DFT results

[transition-state theory on ωB97M-V//PBE0-D3(BJ)] gas-phase reaction BiH2(NCO) → BiH + HNCO (remark: not checked against measurements; the products need a change of spin): log10 of the first-order rate coefficient at the high-pressure limit, in s⁻¹, at 200 °C = -4.3, log10 of the first-order rate coefficient at the high-pressure limit, in s⁻¹, at 300 °C = -1.2, log10 of the first-order rate coefficient at the high-pressure limit, in s⁻¹, at 400 °C = 1.0
[transition-state theory on r2SCAN-D4//PBE0-D3(BJ)] gas-phase reaction SiMe3(NEt2) → SiMe3(NHEt) + C2H4 (remark: not checked against measurements): log10 of the first-order rate coefficient at the high-pressure limit, in s⁻¹, at 200 °C = -16.7, log10 of the first-order rate coefficient at the high-pressure limit, in s⁻¹, at 300 °C = -11.5, log10 of the first-order rate coefficient at the high-pressure limit, in s⁻¹, at 400 °C = -7.8
[transition-state theory on CCSD(T)//PBE0-D3(BJ)] gas-phase reaction S(NEtMe)2 → S(NHMe)(NEtMe) + C2H4 (remark: not checked against measurements): log10 of the first-order rate coefficient at the high-pressure limit, in s⁻¹, at 200 °C = -18.1, log10 of the first-order rate coefficient at the high-pressure limit, in s⁻¹, at 300 °C = -12.6, log10 of the first-order rate coefficient at the high-pressure limit, in s⁻¹, at 400 °C = -8.7
[transition-state theory on ωB97M-V//PBE0-D3(BJ)] gas-phase reaction Bi(NHMe)3 → BiH(NHMe)2 + HN=CH2 (remark: not checked against measurements): log10 of the first-order rate coefficient at the high-pressure limit, in s⁻¹, at 200 °C = -7.6, log10 of the first-order rate coefficient at the high-pressure limit, in s⁻¹, at 300 °C = -4.0, log10 of the first-order rate coefficient at the high-pressure limit, in s⁻¹, at 400 °C = -1.4
[transition-state theory on ωB97M-V//PBE0-D3(BJ)] gas-phase reaction Hf(NEtMe)4 → Hf(NHMe)(NEtMe)3 + C2H4 (remark: not checked against measurements): log10 of the first-order rate coefficient at the high-pressure limit, in s⁻¹, at 200 °C = -17.8, log10 of the first-order rate coefficient at the high-pressure limit, in s⁻¹, at 300 °C = -12.4, log10 of the first-order rate coefficient at the high-pressure limit, in s⁻¹, at 400 °C = -8.6
[transition-state theory on r2SCAN-D4//PBE0-D3(BJ)] the gas-phase reaction Hf(NMe2)(OMe)3 → HfH(OMe)3 + MeN=CH2 (remark: not checked against measurements; the saddle lies below the separated products): log10 of the first-order rate coefficient at the high-pressure limit, in s⁻¹, at 200 °C = -6.6, log10 of the first-order rate coefficient at the high-pressure limit, in s⁻¹, at 300 °C = -3.3, log10 of the first-order rate coefficient at the high-pressure limit, in s⁻¹, at 400 °C = -0.9
[transition-state theory on ωB97M(2)//PBE0-D3(BJ)] the gas-phase reaction Hf(NMe2)3(OEt) → Hf(NMe2)3(OH) + C2H4 (remark: not checked against measurements): log10 of the first-order rate coefficient at the high-pressure limit, in s⁻¹, at 200 °C = -17.9, log10 of the first-order rate coefficient at the high-pressure limit, in s⁻¹, at 300 °C = -12.4, log10 of the first-order rate coefficient at the high-pressure limit, in s⁻¹, at 400 °C = -8.6
[transition-state theory on ωB97M-V//PBE0-D3(BJ)] the gas-phase reaction SnCl3(NEt2) → SnCl3(NHEt) + C2H4 (remark: not checked against measurements): log10 of the first-order rate coefficient at the high-pressure limit, in s⁻¹, at 200 °C = -18.9, log10 of the first-order rate coefficient at the high-pressure limit, in s⁻¹, at 300 °C = -13.2, log10 of the first-order rate coefficient at the high-pressure limit, in s⁻¹, at 400 °C = -9.3
[transition-state theory on ωB97M-V//PBE0-D3(BJ)] gas-phase reaction InH2(NiPr2) → InH3 + iPrN=CMe2 (remark: not checked against measurements): log10 of the first-order rate coefficient at the high-pressure limit, in s⁻¹, at 200 °C = -0.5, log10 of the first-order rate coefficient at the high-pressure limit, in s⁻¹, at 300 °C = 1.9, log10 of the first-order rate coefficient at the high-pressure limit, in s⁻¹, at 400 °C = 3.6
[transition-state theory on r2SCAN-D4//PBE0-D3(BJ)] the gas-phase reaction Sc(OEt)3 → ScH(OEt)2 + MeCHO (remark: not checked against measurements; the saddle lies below the separated products): log10 of the first-order rate coefficient at the high-pressure limit, in s⁻¹, at 200 °C = -9.5, log10 of the first-order rate coefficient at the high-pressure limit, in s⁻¹, at 300 °C = -4.6, log10 of the first-order rate coefficient at the high-pressure limit, in s⁻¹, at 400 °C = -1.2
[transition-state theory on r2SCAN-D4//PBE0-D3(BJ)] gas-phase reaction SnH3(OtBu) → SnH3(OH) + Me2C=CH2 (remark: not checked against measurements): log10 of the first-order rate coefficient at the high-pressure limit, in s⁻¹, at 200 °C = -10.3, log10 of the first-order rate coefficient at the high-pressure limit, in s⁻¹, at 300 °C = -6.1, log10 of the first-order rate coefficient at the high-pressure limit, in s⁻¹, at 400 °C = -3.1
[transition-state theory on PBE0-D3(BJ)//ωB97M-V] gas-phase reaction W(OEt)5 → W(OH)(OEt)4 + C2H4 (remark: not checked against measurements): log10 of the first-order rate coefficient at the high-pressure limit, in s⁻¹, at 200 °C = -13.3, log10 of the first-order rate coefficient at the high-pressure limit, in s⁻¹, at 300 °C = -8.6, log10 of the first-order rate coefficient at the high-pressure limit, in s⁻¹, at 400 °C = -5.3
[transition-state theory on CCSD(T)//PBE0-D3(BJ)] gas-phase reaction TiCl3(OEt) → TiHCl3 + MeCHO (remark: not checked against measurements; the saddle lies below the separated products): log10 of the first-order rate coefficient at the high-pressure limit, in s⁻¹, at 200 °C = -12.6, log10 of the first-order rate coefficient at the high-pressure limit, in s⁻¹, at 300 °C = -8.0, log10 of the first-order rate coefficient at the high-pressure limit, in s⁻¹, at 400 °C = -4.8
[transition-state theory on r2SCAN-D4//ωB97M-V] gas-phase reaction MoO(OiPr)4 → Mo(O)H(OiPr)3 + Me2CO (remark: not checked against measurements): log10 of the first-order rate coefficient at the high-pressure limit, in s⁻¹, at 200 °C = -4.3, log10 of the first-order rate coefficient at the high-pressure limit, in s⁻¹, at 300 °C = -1.1, log10 of the first-order rate coefficient at the high-pressure limit, in s⁻¹, at 400 °C = 1.1
[transition-state theory on PBE0-D3(BJ)] the gas-phase reaction AlH2(NHtBu) → AlH + tBuNH2 (remark: not checked against measurements): log10 of the first-order rate coefficient at the high-pressure limit, in s⁻¹, at 200 °C = -16.3, log10 of the first-order rate coefficient at the high-pressure limit, in s⁻¹, at 300 °C = -11.1, log10 of the first-order rate coefficient at the high-pressure limit, in s⁻¹, at 400 °C = -7.4
[transition-state theory on CCSD(T)//PBE0-D3(BJ)] gas-phase reaction S(NEt2)2 → S(NHEt)(NEt2) + C2H4 (remark: not checked against measurements): log10 of the first-order rate coefficient at the high-pressure limit, in s⁻¹, at 200 °C = -17.7, log10 of the first-order rate coefficient at the high-pressure limit, in s⁻¹, at 300 °C = -12.2, log10 of the first-order rate coefficient at the high-pressure limit, in s⁻¹, at 400 °C = -8.4
[transition-state theory on CCSD(T)//PBE0-D3(BJ)] gas-phase reaction TeH(tBu) → TeH2 + Me2C=CH2 (remark: not checked against measurements; a large T1 diagnostic): log10 of the first-order rate coefficient at the high-pressure limit, in s⁻¹, at 200 °C = -6.6, log10 of the first-order rate coefficient at the high-pressure limit, in s⁻¹, at 300 °C = -2.9, log10 of the first-order rate coefficient at the high-pressure limit, in s⁻¹, at 400 °C = -0.4
[transition-state theory on PBE0-D3(BJ)] the gas-phase reaction GaCl2(O2CH) → GaHCl2 + CO2 (remark: not checked against measurements): log10 of the first-order rate coefficient at the high-pressure limit, in s⁻¹, at 200 °C = -3.4, log10 of the first-order rate coefficient at the high-pressure limit, in s⁻¹, at 300 °C = -0.4, log10 of the first-order rate coefficient at the high-pressure limit, in s⁻¹, at 400 °C = 1.7
[transition-state theory on ωB97M(2)//PBE0-D3(BJ)] gas-phase reaction TeH(CF3) → Te + CHF3 (remark: not checked against measurements; the products need a change of spin): log10 of the first-order rate coefficient at the high-pressure limit, in s⁻¹, at 200 °C = -9.8, log10 of the first-order rate coefficient at the high-pressure limit, in s⁻¹, at 300 °C = -5.8, log10 of the first-order rate coefficient at the high-pressure limit, in s⁻¹, at 400 °C = -3.0
[transition-state theory on ωB97M(2)//PBE0-D3(BJ)] gas-phase reaction Lu(OiPr)3 → Lu(OH)(OiPr)2 + propene (remark: not checked against measurements): log10 of the first-order rate coefficient at the high-pressure limit, in s⁻¹, at 200 °C = -18.2, log10 of the first-order rate coefficient at the high-pressure limit, in s⁻¹, at 300 °C = -12.8, log10 of the first-order rate coefficient at the high-pressure limit, in s⁻¹, at 400 °C = -9.0
[transition-state theory on ωB97M-V//PBE0-D3(BJ)] the gas-phase reaction BMe2(NEt2) → BMe2(NHEt) + C2H4 (remark: not checked against measurements): log10 of the first-order rate coefficient at the high-pressure limit, in s⁻¹, at 200 °C = -24.6, log10 of the first-order rate coefficient at the high-pressure limit, in s⁻¹, at 300 °C = -17.9, log10 of the first-order rate coefficient at the high-pressure limit, in s⁻¹, at 400 °C = -13.2
[transition-state theory on ωB97M-V//PBE0-D3(BJ)] gas-phase reaction SiH3(NHtBu) → SiH3(NH2) + Me2C=CH2 (remark: not checked against measurements): log10 of the first-order rate coefficient at the high-pressure limit, in s⁻¹, at 200 °C = -19.1, log10 of the first-order rate coefficient at the high-pressure limit, in s⁻¹, at 300 °C = -13.3, log10 of the first-order rate coefficient at the high-pressure limit, in s⁻¹, at 400 °C = -9.2
[transition-state theory on PBE0-D3(BJ)] gas-phase reaction GeH3(OMe) → GeH2 + MeOH (remark: not checked against measurements): log10 of the first-order rate coefficient at the high-pressure limit, in s⁻¹, at 200 °C = -11.5, log10 of the first-order rate coefficient at the high-pressure limit, in s⁻¹, at 300 °C = -7.1, log10 of the first-order rate coefficient at the high-pressure limit, in s⁻¹, at 400 °C = -4.0
[transition-state theory on ωB97M-V//PBE0-D3(BJ)] gas-phase reaction Sn(iBu)Cl3 → SnHCl3 + Me2C=CH2 (remark: not checked against measurements): log10 of the first-order rate coefficient at the high-pressure limit, in s⁻¹, at 200 °C = -16.6, log10 of the first-order rate coefficient at the high-pressure limit, in s⁻¹, at 300 °C = -11.4, log10 of the first-order rate coefficient at the high-pressure limit, in s⁻¹, at 400 °C = -7.7
[transition-state theory on ωB97M(2)//PBE0-D3(BJ)] the gas-phase reaction Ge(vinyl)4 → GeH(vinyl)3 + C2H2 (remark: not checked against measurements; a lower saddle may have been missed): log10 of the first-order rate coefficient at the high-pressure limit, in s⁻¹, at 200 °C = -27.8, log10 of the first-order rate coefficient at the high-pressure limit, in s⁻¹, at 300 °C = -20.6, log10 of the first-order rate coefficient at the high-pressure limit, in s⁻¹, at 400 °C = -15.5
[transition-state theory on r2SCAN-D4//ωB97M-V] gas-phase reaction Zr(OMe)3(OEt) → ZrH(OMe)3 + MeCHO (remark: not checked against measurements; the saddle lies below the separated products): log10 of the first-order rate coefficient at the high-pressure limit, in s⁻¹, at 200 °C = -9.0, log10 of the first-order rate coefficient at the high-pressure limit, in s⁻¹, at 300 °C = -5.1, log10 of the first-order rate coefficient at the high-pressure limit, in s⁻¹, at 400 °C = -2.3
[transition-state theory on CCSD(T)//PBE0-D3(BJ)] gas-phase reaction Ti(iPr)4 → TiH(iPr)3 + propene (remark: not checked against measurements; the saddle lies below the separated products): log10 of the first-order rate coefficient at the high-pressure limit, in s⁻¹, at 200 °C = 0.0, log10 of the first-order rate coefficient at the high-pressure limit, in s⁻¹, at 300 °C = 2.3, log10 of the first-order rate coefficient at the high-pressure limit, in s⁻¹, at 400 °C = 3.9
[transition-state theory on r2SCAN-D4//PBE0-D3(BJ)] gas-phase reaction Hf(NEtMe)4 → HfH(NEtMe)3 + MeN=CHMe (remark: not checked against measurements; the saddle lies below the separated products): log10 of the first-order rate coefficient at the high-pressure limit, in s⁻¹, at 200 °C = -5.2, log10 of the first-order rate coefficient at the high-pressure limit, in s⁻¹, at 300 °C = -2.0, log10 of the first-order rate coefficient at the high-pressure limit, in s⁻¹, at 400 °C = 0.3
[transition-state theory on ωB97M-V//PBE0-D3(BJ)] gas-phase reaction SeH(vinyl) → SeH2 + C2H2 (remark: not checked against measurements): log10 of the first-order rate coefficient at the high-pressure limit, in s⁻¹, at 200 °C = -23.2, log10 of the first-order rate coefficient at the high-pressure limit, in s⁻¹, at 300 °C = -16.6, log10 of the first-order rate coefficient at the high-pressure limit, in s⁻¹, at 400 °C = -11.9
[transition-state theory on ωB97M(2)//PBE0-D3(BJ)] gas-phase reaction AlH2(tBu) → AlH3 + Me2C=CH2 (remark: not checked against measurements): log10 of the first-order rate coefficient at the high-pressure limit, in s⁻¹, at 200 °C = -1.4, log10 of the first-order rate coefficient at the high-pressure limit, in s⁻¹, at 300 °C = 1.0, log10 of the first-order rate coefficient at the high-pressure limit, in s⁻¹, at 400 °C = 2.8
[transition-state theory on ωB97M(2)//PBE0-D3(BJ)] gas-phase reaction TiCpEt3 → TiCpHEt2 + C2H4 (remark: not checked against measurements): log10 of the first-order rate coefficient at the high-pressure limit, in s⁻¹, at 200 °C = -1.6, log10 of the first-order rate coefficient at the high-pressure limit, in s⁻¹, at 300 °C = 1.0, log10 of the first-order rate coefficient at the high-pressure limit, in s⁻¹, at 400 °C = 2.8
[transition-state theory on ωB97M(2)//PBE0-D3(BJ)] the gas-phase reaction Hf(NMe2)3(NEt2) → Hf(NHEt)(NMe2)3 + C2H4 (remark: not checked against measurements): log10 of the first-order rate coefficient at the high-pressure limit, in s⁻¹, at 200 °C = -17.5, log10 of the first-order rate coefficient at the high-pressure limit, in s⁻¹, at 300 °C = -12.1, log10 of the first-order rate coefficient at the high-pressure limit, in s⁻¹, at 400 °C = -8.3